Simulation summary

DFT-HSE06 gives CrB-type YSi (Cmcm, orthorhombic) (ε_[100] = +1.6%, uniaxial) a calculated band gap of 0.00 eV. In experiments on unstrained YSi (Cmcm), the band gap is 0 eV (metallic, no gap).

DFT-r2SCAN gives InGa5P3Sb3 (P3m1) (remark: without LO-TO splitting) a highest phonon wavenumber at q = 0 (without LO–TO splitting) of 357 1/cm.

OFR2 gives ordered Cs1.5K0.5AuAs0.5P0.5 (Pm, monoclinic) a mean atomic volume of 33.1 Å3/atom.

DFT-PBEsol gives purple gold (Al2Au) (-1.2% equibiaxial strain in (001)) a near-Fermi-level density of states (DOS, window half-width ≈ 0.2 eV) of 0.303 states/eV per atom, a Fermi-surface average of v_F of 10.76 10⁵ m/s, a ΔE vs. the undeformed cell of 1.828 meV atom⁻¹ and a mean biaxial stress (tension positive) of -1.389 GPa.

DFT (LDA) predicts that intermetallic MnZn5 (Cmmm, orthorhombic) has a magnetic moment per atom of 0.36 μB per atom.

SOGGA gives ordered Ti0.5Zr0.5Zn (Fm-3m, cubic) (remark: doubtful) a Fermi-surface average of v_F of 2.849 10⁵ m/s.

DFT-PBEsol gives ordered Ge0.5Si0.5C (R3m, rhombohedral) (pressure: 10 GPa) a mean atomic volume of 11.0 Å3/atom.

PET-OMat-S (machine-learned potential) gives NaLiZnSiSe4 (Pc) an isotropic shear modulus μ (Hill approximation) of 12.17 GPa, a VRH-averaged elastic modulus E of 32.35 GPa, an isotropic Poisson ratio (VRH) of 0.329, a longitudinal acoustic velocity (polycrystalline average) of 3.663 km/s, a speed of sound (shear waves, polycrystal) of 1.849 km/s and a Debye temperature from elastic constants of 209.4 K.

DFT-HSE06 predicts that intermetallic Hf2WIn (P4/mmm, tetragonal) has a near-Fermi-level density of states (DOS, window half-width ≈ 0.2 eV) of 0.365 states/eV per atom and a Fermi-surface average of v_F of 5.840 10⁵ m/s.

vdW-DF2 gives Ca2HgCuP2 (P-6m2) (remark: doubtful: it relaxed to a cell whose proportions differ from the given one's by over 8%) a near-Fermi-level density of states (DOS, window half-width ≈ 0.2 eV) of 0.424 states/eV per atom.

DFT-r2SCAN predicts that intermetallic TiNb3Ru (R3m, rhombohedral) has an enthalpy of formation of -0.21 eV per atom.

DFT-HSE06 predicts that Ba4Zn3AgGe4 (barium zinc silver germanide) (I-42m, tetragonal) has an enthalpy of formation of -0.48 eV per atom.